Simulation summary

crystal; symmetry; method; result
MnFeGe; Pmmn; DFT (r2SCAN); volume 14 Å³ per atom
Ag8Cr3O12I2; P63/m; DFT (r2SCAN); "abs(C_Q) for I 224 MHz; highest I NQR frequency 67.1 MHz"
Ca2MnPt3Ge4; P-4m2; DFT (r2SCAN); density of states at the Fermi level 0.42 per eV per atom
Sr2MgIr2; Immm; DFT (r2SCAN); "unscreened free-carrier plasma energy ħω_p 3.81 eV; minimum principal-axis bare plasma energy ħω_p,min 2.71 eV; lowest plasmon frequency 8.04 eV; total solar absorptance of an opaque surface 51 %; visible light transmission (VLT) through a 10 nm film 36 %; width of the hyperbolic frequency range 0.00 eV"
NbPtSi; Pnma; DFT (r2SCAN); "11 component of the elastic stiffness tensor in Voigt notation 326 GPa; 12 component of the elastic stiffness tensor in Voigt notation 188 GPa; 13 component of the elastic stiffness tensor in Voigt notation 152 GPa; 22 component of the elastic stiffness tensor in Voigt notation 321 GPa; 23 component of the elastic stiffness tensor in Voigt notation 185 GPa; 33 component of the elastic stiffness tensor in Voigt notation 381 GPa"
Sc2Ti3Zn2; R3m; DFT (r2SCAN); magnetic moment 0.0 Bohr magnetons per atom
C14H7NaO8; P-1; r²SCAN+rVV10 shifted to the HSE06 gap; "n (λ = 589 nm, E at 34° to a) 1.60; n (λ = 589 nm, E at 42° to c) 2.11; principal refractive index at 589 nm (46° from b) 2.35"
BaSrCa2Ni; P4/mmm; DFT (r2SCAN); "ε_2^inter(3 eV) 5.0; ε_2^inter(5 eV) 1.8"
PbCdNiO4; Imma; r²SCAN+U; "electron effective mass m_e* along the c direction 0.22 mₑ; electron mass parallel to the a-axis 0.25 mₑ; electron effective mass along b 0.27 mₑ"
ZnF6; P-1; r²SCAN+rVV10; "11 component of the elastic stiffness tensor in Voigt notation 109 GPa; 12 component of the elastic stiffness tensor in Voigt notation 12.8 GPa; 13 component of the elastic stiffness tensor in Voigt notation 21.5 GPa; 22 component of the elastic stiffness tensor in Voigt notation 25.9 GPa; 23 component of the elastic stiffness tensor in Voigt notation 9.1 GPa; 33 component of the elastic stiffness tensor in Voigt notation 57.6 GPa"
Na2LiP3O9·4H2O; P-1; DFT (r2SCAN); "rigidity modulus 16.4 GPa; modulus of elasticity 41.9 GPa; transverse contraction ratio 0.28; density 2.11 g/cm3; bulk modulus 29.9 GPa; universal anisotropy index (5G_V/G_R + K_V/K_R − 6) 0.50"
Ca5Al2; R-3m; DFT (r2SCAN); "average Bader charge of Ca 1.21 e; average Bader charge of Al -3.04 e"
Cs5CdNi4F15; P63/mmc; r²SCAN+U; "average atomic basin volume of cesium from Bader analysis 32.0 Å^3; average atomic basin volume of cadmium from Bader analysis 14.1 Å^3; average atomic basin volume of nickel from Bader analysis 8.8 Å^3; average atomic basin volume of fluorine from Bader analysis 14.1 Å^3"
CrH2P3O10·2H2O; P2/c; r²SCAN+U+rVV10; μ_0M_s 0.16 T
Sc4InBiO; Cmcm; DFT (r2SCAN); "magnitude of the Sc spin magnetic moment with spin-orbit coupling 0.22 Bohr magnetons; net spin moment with SOC 1.69 μB per formula unit"
Ca3Cu4Sn4; Immm; DFT (r2SCAN); Fermi-level DOS including spin-orbit effects 0.45 per eV per atom